{"formula": "reconstructed clean monoclinic HfO2(001) in which each replaced O then gave way to 2 Br, at 0.9 per nm²", "case": "recoil ejection of HfBr from the surface, Hf at z_top − 1.92 Å (z_top = highest atom), HfBr kicked as one unit along the outward normal with its shared ligands, bonded to the surface via 5 Hf-O and 2 Br-Hf, A = 1.06 nm², T = 0 K, 20.49 eV recoil, single trajectory", "xc": "r²SCAN molecular dynamics", "off-normal angle of the HfBrO2 trajectory as it gets clear of the surface [deg]": 40, "tangential translational energy of the HfBrO2 fragment as it breaks free of the surface [eV]": 1.15, "rotational and vibrational kinetic energy of HfBrO2 on leaving the surface [eV]": 1.90, "lattice kinetic energy as the departing HfBrO2 clears the slab [eV]": 2.45, "maximum atomic displacement in the slab as the HfBrO2 clears the surface [Å]": 1.69}